crystal & case & functional & remark & E(+1/0) − E$_{v}$, m-HfO$_{2}$ [eV] & E(0/-1) − E$_{v}$, m-HfO$_{2}$ [eV] \\
\hline
an O vacancy with added F near the interface of monoclinic HfO2(001) on amorphous SiO2 & 1.5 Å into the monoclinic HfO2 from interface 1 & r²SCAN & one site in one model; a metastable level in HSE06; the same calculation in HSE06 missed its lab check & 4.32 & 3.87 \\